Computed values

- Pb3TiO6 (Cmc21): DFT (r2SCAN) calculated volume deformation potential of the band gap aV -0.01 eV, calculated direct band gap deformation potential ∂Eg,dir/∂ln V 0.36 eV
- BiMgO2F (P4mm): DFT (r2SCAN) calculated volume deformation potential of the band gap aV 0.73 eV, calculated direct band gap deformation potential ∂Eg,dir/∂ln V 1.36 eV